Computed values

At the PBEsol level, In4SeS3 (space group Pm-3m) (remark: doubtful: the cell and its end members may not have kept one structure) shows an energy relative to the composition-weighted average of InSe and InS in their Fm-3m forms of 7.709 meV per atom.

At the SCAN level, In2SeS (space group No. 123) (remark: doubtful: it includes the strain energy of another functional's geometry) shows an energy relative to the composition-weighted average of InSe and InS in their Fm-3m forms of 8.366 meV per atom.